magnesium and titanium co-doped AlN, hexagonal BN-like polymorph with planarity enforced, 25% and 25% of cation sites respectively, stress-free, Al₂₄Mg₁₂Ti₁₂N₄₈ SQS supercell, one configuration by LDA (remark: not checked against measurements) → energy relative to the wurtzite phase -27.1 meV per formula unit
ionizing collision of an electron with a free NH₂I molecule producing NHI + H⁺ + 2e by B2GP-PLYP-D3(BJ)//ωB97X-D3(BJ) (remark: not checked against measurements) → thermochemical threshold energy at 0 K 17.55 eV
the reaction Ti(CH3CH(CH3)O)4* + H* → Ti(CH3CH(CH3)O)3* + CH3CH(CH3)OH* on Si-terminated C54-TiSi2(111) by harmonic transition-state theory on optB88-vdW//rev-vdW-DF2 (remark: the same calculation in rev-vdW-DF2 missed its lab check on barriers; the saddle is only one stage's, and another may be higher; DFT didn't follow the whole path) → log10 of the forward rate constant in s⁻¹ (200 °C, per site at unit coverages) -4.4, log10 of the forward rate constant in s⁻¹ (300 °C, per site at unit coverages) -1.3, log10 of the forward rate constant in s⁻¹ (400 °C, per site at unit coverages) 1.0, log10 of the backward rate constant in s⁻¹ (300 °C, per site at unit coverages) 4.1
amorphous InGaZnO₄ with a low mass density of 5.53 g cm⁻³, H atom (neighbours In at 2.11 Å (which has 5 O); nearest O at 1.98 and 2.65 Å) at interstitial H (charge 0; as H on metal; nearest metals In at 2.1 Å, In at 2.7 Å, In at 2.8 Å, Zn at 3.0 Å and In at 3.4 Å) by LAK on r²SCAN geometries (remark: a learned potential made the glass; this form is never the stable one in HSE06) → net s spin on the atom (in its PAW sphere) 0.255 electrons
bare Mo(110), surface Mo atom (bonded to 10 Mo, and to 2 C of the adsorbate; 0.1 Å above the adsorbate-free surface's top heavy atom) beside reacted PhSH (split into C6H5S (on Mo) and H (on Mo)), coverage 0.89 per nm² by r²SCAN+rVV10 (remark: other products may be lower) → shortest bond length Mo-Mo 2.71 Å, longest bond length Mo-Mo 3.17 Å, shortest bond length Mo-C (to the adsorbate) 2.23 Å, longest bond length Mo-C (to the adsorbate) 2.55 Å
wurtzite AlN with Mg on 12.5% of the cation sites and Hf on 12.5% of the cation sites, stress-free, one quasi-random Al36Mg6Hf6N48 cell by PBEsol (remark: not checked against measurements) → lattice constant a 3.217 Å, lattice constant c 5.000 Å
ordered Hf₀.₅Zr₀.₅O₂ (Pc), N-on-O substitution complexed with a C-on-O substitution (NO–CO), polar orthorhombic phase, Hf and Zr in alternate (001) planes, charge +3, on the O site with 2 Hf at 2.04 to 2.13 Å and 1 Zr at 2.17 Å and the O site with 2 Hf at 2.13 to 2.25 Å and 2 Zr at 2.13 to 2.26 Å, atom: N with 1 C at 1.31 Å, 2 Hf at 2.22 to 2.45 Å and 2 Zr at 2.27 to 2.64 Å, part of the defect by HSE06 ΔSCF on r²SCAN geometries (remark: such values missed their lab check) → core-level N 1s binding-energy shift (relative to N on O's site at charge -1) 3.36 eV
CS⁺ + S + 2e⁻ channel in electron ionization of gaseous CS₂ by ωB97M-V//ωB97X-D3(BJ) (remark: not checked against measurements) → thermochemical threshold energy at 0 K 16.05 eV
the gas-phase reaction Al(CH3)3 + Si(OOH)(OSiH3)3 → Al(OOSi(OSiH3)3)(CH3)2 + CH4, second reactant: a molecular model of a hydroperoxide; surface modeled: silica by PW6B95-D3(BJ)//ωB97X-D3(BJ) (remark: not checked against measurements; the new group bends back onto the metal, which a surface may not allow) → reaction enthalpy at 298 K -201.5 kJ/mol
CH₂ on mono-Cl-terminated Si(100)-(2×1), both dimer atoms carrying one Cl each, intact molecule, surface coverage 0.85 nm^-2 by r²SCAN+rVV10 (remark: distant slab atoms move, so it may depend on the cell's size; at best metastable, as a reacted form is lower in r2SCAN+rVV10) → shortest bond from adsorbate C to surface Si 1.94 Å, shortest bond from adsorbate C to surface Cl 1.85 Å, largest change in C-H bond length on adsorption 0.011 Å
oxygen vacancy with incorporated hydrogen near the interface between amorphous Al₂O₃ and the amorphous InGaZn₄O₇ beneath it, within non-crystalline InGaZn₄O₇, 0.2 Å from interface no. 2 by r2SCAN (remark: one site in one model; shallow levels aren't counted; the passivant doesn't stay bonded at the defect; includes a wider rearrangement of the stack) → stable charge across the gap of amorphous InGaZn4O7 3 e
gaseous Al(iBu)2⁻, singlet, anion of: diisobutylaluminium by ωB97X-D3(BJ) → Al-C distance (center to ligand) 2.052 Å, C-Al-C angle 96 degrees
reaction 1/2 [NiCl2]2(g) + 3 SiH3N(CH3)2(g) → NiSi2(s) + 3 CH3NCH2(g) + SiCl2(g) + 6 H2(g) by r²SCAN+rVV10//rev-vdW-DF2 (remark: this method missed its lab check, putting depositions too far uphill) → electronic reaction energy 3.04 eV, reaction free energy with each gas at 1 bar (200 °C) -1.39 eV, reaction free energy with each gas at 1 bar (300 °C) -2.16 eV, reaction free energy with each gas at 1 bar (400 °C) -2.94 eV
substitutional nitrogen impurity (N_O) in an amorphous oxide of In and Zn in the atomic ratio 1:1, originally four-coordinate O site, 1.96 Å to Zn, 2.09 Å to In, 2.14 Å to In, 2.22 Å to Zn by r2SCAN (remark: a learned potential made the glass; not checked against measurements, and a related check on crystals missed; one site in one model; in a larger cell the conduction band may take its electrons) → reaction energy of filling the O vacancy (negative if favourable) (from ½N2, charge 0 when empty and -1 when filled, Fermi level at the conduction band minimum) 1.16 eV, reaction energy of filling the O vacancy (negative if favourable) (from ½N2, charge +2 when empty and -1 when filled, Fermi level at the conduction band minimum) 2.37 eV
wurtzite BeO (P63mc), C on Be's site by r²SCAN with HSE06 band edges (remark: the host's gap may be too narrow) → transition level above valence band (+2/0) 5.01 eV, transition level below conduction band (+2/0) 4.55 eV, transition level above valence band (0/-2) 5.98 eV, transition level below conduction band (0/-2) 3.59 eV
the gas-phase reaction WOF4 → WOF3 + F by a collision-limit estimate on PBE0-D3(BJ) (remark: not checked against measurements) → log10 of an upper bound on the high-pressure rate constant in s⁻¹ (200 °C) -39.5, log10 of an upper bound on the high-pressure rate constant in s⁻¹ (300 °C) -29.4, log10 of an upper bound on the high-pressure rate constant in s⁻¹ (400 °C) -22.3
bare Ru(0001), HfCl4 adsorbed on a full inhibitor layer of C6H6 (bound by C6H6 → C6H6*; 2.5 per nm²), 1.57 nm² cell, gas at 10 Pa by transition-state theory on rev-vdW-DF2//r²SCAN+rVV10 (remark: not checked against measurements; with estimated vibrations) → log10 of the equilibrium fractional coverage by the intact molecule, ignoring reactions (250 °C) -9.2
gas-phase dissociation GaMe2(nPr) → GaMe(nPr) + CH3 by ωB97M-V//ωB97X-D3(BJ) (remark: not checked against measurements) → bond dissociation energy at 0 K 3.24 eV
a single Co adatom on Cu(100) with Al in a quarter of its top layer by RPBE (remark: not checked against measurements; the added element's arrangement is assumed) → hopping diffusion barrier in the easiest direction 0.654 eV, barrier for exchange with a surface atom 0.765 eV
Si substituted on the Co site in the B20 CoSi(001)/O-terminated low-quartz SiO₂(0001) coincidence interface, antisite areal density 1/1.54 nm⁻², 8:7 coincidence-site supercell, twisted by 0°, with 2.9% and 1.8% strain on SiO₂ by RPBE (remark: not checked against measurements; an idealized interface, with no sites tried inside the SiO2; the partner has distorted; the host has moments that may be an artifact; the interface was relaxed in a higher electronic state) → segregation energy from a substitutional site in bulk CoSi (negative if bound) (most stable site) -3.47 eV
t-phase ZrO₂ (P42/nmc) with 3.12% Ca (cation-site basis) and 1.56% compensating O vacancies (O-site basis), coherent with the (001) plane of the polar phase at 0% biaxial strain, in its own most stable orientation, one SQS supercell (Zr₃₁CaO₆₃) by r²SCAN+rVV10 (remark: this method missed its lab check) → mean static permittivity (at fixed strain) 50.1, static permittivity normal to the film (at fixed strain, with its fourfold axis in the film's plane) 66.4, lowest principal static permittivity (at fixed strain) 19.2, middle principal static permittivity (at fixed strain) 60.5, highest principal static permittivity (at fixed strain) 70.6
wurtzite AlN (P63mc), Co on Al's site, in its lowest form at each charge by HSE06 (remark: not checked against measurements) → lowest principal value of the elastic dipole (positive if it expands the crystal) (charge +1, Fermi level at the valence band top) -1.8 eV, middle principal value of the elastic dipole (positive if it expands the crystal) (charge +1, Fermi level at the valence band top) -1.8 eV, highest principal value of the elastic dipole (positive if it expands the crystal) (charge +1, Fermi level at the valence band top) 7.1 eV
two-atom system of uncharged Li and Pb in free space, most stable electronic state found, E = 0 for the dissociated atoms by scalar-relativistic CCSD(T) (remark: not checked against measurements) → interaction energy (0.125 Å apart) 10060.3 eV, interaction energy (0.15 Å apart) 7135.5 eV, interaction energy (0.2 Å apart) 3971.5 eV, interaction energy (0.25 Å apart) 2464.4 eV, interaction energy (0.3 Å apart) 1637.3 eV, interaction energy (0.35 Å apart) 1127.8 eV
Bi(NMe2)3 adsorbed on hydroxylated α-Al2O3(0001), with 15.3 bridging OH per nm², intact molecule, surface coverage 0.73 nm^-2 by rev-vdW-DF2//r²SCAN+rVV10 (remark: not checked against measurements) → adsorption energy (negative if bound) -1.11 eV
4H-silicon carbide (P6₃mc), Ru hopping between interstitial positions, path: the lowest for long-range travel within one plane, charge +2 by r2SCAN (remark: a rival form or path lies close; not checked against measurements) → migration volume (positive if pressure raises the barrier) 5.8 Å³, slope of the migration barrier with tensile biaxial strain in the (001) plane -87 meV/%, slope of the migration barrier with tensile strain under uniaxial stress along [100] (minimum over orientations) -64 meV/%, slope of the migration barrier with tensile strain under uniaxial stress along [100] (maximum over orientations) 10 meV/%
amorphous In-Ga-Zn oxide (In:Ga:Zn = 3:1:1), O atom (neighbours In at 2.10 Å (which has 6 O), In at 2.12 Å (5 O), In at 2.14 Å (6 O)), defect-free, quenched sample 3 by LAK ΔSCF on r²SCAN geometries (remark: not checked against measurements; a learned potential made the glass) → core-level O 1s binding-energy shift (relative to its element's mean in the defect-free film) -0.34 eV
the reaction CH3O* → CH3* + O* on Ir(211) by harmonic transition-state theory on rev-vdW-DF2 (remark: this method missed its lab check on barriers) → log10 of the forward rate constant in s⁻¹ (200 °C) -1.6, log10 of the forward rate constant in s⁻¹ (300 °C) 1.0, log10 of the forward rate constant in s⁻¹ (400 °C) 2.8, log10 of the backward rate constant in s⁻¹ (300 °C, per site at unit coverages) -6.1
gas-phase abstraction Si(CH3)3(N(CH3)2) + H → Si(CH3)3(N(CH2)(CH3)) + H2 by ωB97X-D3(BJ) → activation entropy at 298 K and 1 bar (from separated reactants, doublet path) -94.7 J/(mol K), zero-point contribution to the activation enthalpy (from separated reactants, doublet path) -5.4 kJ/mol
the aqueous cleavage of the Ta-O bond of TaO(OH)2-OTaO(OH)2 (a cluster model of Ta2O5) by H2PO4⁻, 3 further explicit waters, etchant at 1 mol/L, a path on which the metal first binds the new group by ωB97M-V/SMD//B3LYP-D4 (remark: this method missed its lab check; includes the metal's uptake of water; the metal may hold too few waters; forms with a further bridge, which can be much lower, were left out) → electronic energy of the product complex relative to the separated reactants -122.3 kJ/mol
P at the coincidence interface of Cu(111) with Ta-terminated trigonal Ta2N(0001), one solute atom per 0.72 nm², matched at 13:9 surface cells, rotated by 13.9°, Ta2N strained by -1.2% and -1.2% by RPBE (remark: the same calculation in r2SCAN missed its lab check; an idealized interface, with no sites tried inside the Ta2N; the conductor would break within itself first) → Rice-Wang change in the work of separation per solute atom (negative if embrittling) (solute on the Ta2N fracture surface) -1.48 eV
added Mg atom in a-MgAl₂O₄, EF = (E_VBM + E_CBM)/2 by r²SCAN+rVV10 on r²SCAN geometries (remark: not checked against measurements; a learned potential made the glass) → most stable charge state 2 e
amorphous phase of In-Ga-Zn-O with 2:1:3 cation stoichiometry, O atom (bonded to 4 Zn; 2.68 Å from the defect) at interstitial H (charge -1; as H on metal; nearest metals Ga at 1.7 Å, Zn at 2.0 Å, Zn at 2.4 Å, Zn at 2.8 Å and Zn at 3.2 Å) by r2SCAN (remark: such values missed their lab check; a learned potential made the glass; usually not the lowest form at this charge) → quadrupole coupling C_Q of ¹⁷O 1.96 MHz, field-gradient asymmetry η 0.68